Calculated properties

Crystal & Space group & System & Theory & Remark & Result \\
\hline
NbC & F-43m & - & GGA-PBE & - & density of states within about 0.4 eV of the Fermi level 0.499 states/eV per atom \\
trigonal Li2CaAg3 & P-3m1 & - & LDA & - & density of states within about 0.4 eV of the Fermi level 0.375 states/eV per atom; highest zone-centre vibration of the computed cell 392.1 cm⁻¹ \\
orthorhombic TaNbAl6 & Cmmm & subjected to -0.75% equibiaxial strain parallel to (010), a {001} plane of the underlying tetragonal lattice & optB88-vdW & - & density of states within about 0.4 eV of the Fermi level 0.155 states/eV per atom \\
WMoRu6 & P-6m2 & neutral N interstitial, 24-atom cell & rev-vdW-DF2 & - & density of states within about 0.4 eV of the Fermi level 0.758 states/eV per atom \\
monoclinic ZrBe & C2/m & - & GGA-PBE & - & density of states within about 0.4 eV of the Fermi level 0.672 states/eV per atom; Drude plasma energy (mean over directions) 3.441 eV; resistivity times mean free path, ρλ (mean over directions) 15.27 10⁻¹⁶ Ω m² \\
moncheite (platinum ditelluride) & - & Te-site As (As_Te), 1 out of 18 & rSCAN & - & density of states within about 0.4 eV of the Fermi level 0.314 states/eV per atom \\
monoclinic HfZr4C2N3 & Cm & - & GGA-PBE & - & density of states within about 0.4 eV of the Fermi level 0.252 states/eV per atom \\
orthorhombic Pb2GeSi5 & Cmm2 & Pb-site Al (Al_Pb), 25% Al doping & revPBE & - & density of states within about 0.4 eV of the Fermi level 0.197 states/eV per atom \\
Ni7Si4 & P-6m2 & Pt substituting for Ni (next to 3 Si), 1 in 21 & GGA-PBE & - & density of states within about 0.4 eV of the Fermi level 0.497 states/eV per atom \\
hexagonal Sc2CuS3Se & P-6m2 & - & PBE+D3(BJ) & - & density of states within about 0.4 eV of the Fermi level 0.290 states/eV per atom; spin polarisation near the Fermi level -29.89 %; largest spin moment on one atom 0.170 μB \\
trigonal TiMoN2 & P3m1 & - & LDA (VWN) & - & density of states within about 0.4 eV of the Fermi level 0.508 states/eV per atom; largest spin moment on one atom 0.000 μB \\
C49 HfSi2 & Cmcm & neutral Si vacancy (next to 4 Hf and 4 Si), 30-atom cell & GGA-PBEsol & - & density of states within about 0.4 eV of the Fermi level 0.251 states/eV per atom \\
anti-NiAs-type niobium nitride & - & N-site P (P_N), 25% P doping & r²SCAN & - & density of states within about 0.4 eV of the Fermi level 0.324 states/eV per atom \\
MoSiC2 & R3m & - & GGA-PBE & doubtful: the average over energy may be far from the value at the Fermi level itself, and can even change the other way & density of states within about 0.4 eV of the Fermi level 0.490 states/eV per atom \\
hexagonal NbMnSi & P-62m & - & PW91 & - & density of states within about 0.4 eV of the Fermi level 0.729 states/eV per atom; spin polarisation near the Fermi level 21.00 %; largest spin moment on one atom 0.687 μB \\
rhombohedral MnCoO3 & R-3 & - & GGA-PBE & not the ground state & density of states within about 0.4 eV of the Fermi level 0.553 states/eV per atom; spin polarisation near the Fermi level -58.30 %; largest spin moment on one atom 2.824 μB \\
WGeSi & Amm2 & - & GGA-PBEsol & - & density of states within about 0.4 eV of the Fermi level 0.204 states/eV per atom \\
rhombohedral Sc3BIn & R-3m & - & GGA-PBE & doubtful & density of states within about 0.4 eV of the Fermi level 0.830 states/eV per atom \\
monoclinic TiPt3SSe7 & Pm & Se-site Te (Te_Se) (site 2 of 7), 1 out of 14 & GFN1-xTB (tight binding) & - & density of states within about 0.4 eV of the Fermi level 0.415 states/eV per atom \\
AuIn2Ag2 & Fmm2 & - & LDA & - & density of states within about 0.4 eV of the Fermi level 0.280 states/eV per atom \\
InBSb2 & P-4m2 & Ge substituting for In, 1 in 8 & r²SCAN & doubtful & density of states within about 0.4 eV of the Fermi level 0.162 states/eV per atom \\
GeSi3C3Sn & P3m1 & - & GFN1-xTB (tight binding) & - & density of states within about 0.4 eV of the Fermi level 0.126 states/eV per atom \\
Hf4NbN5 & R-3m & Ta substituting for Hf (site 1 of 2), 25% Ta & rSCAN & - & density of states within about 0.4 eV of the Fermi level 0.299 states/eV per atom \\
tetragonal AgPt & P4/mmm & - & revPBE & doubtful & density of states within about 0.4 eV of the Fermi level 0.663 states/eV per atom \\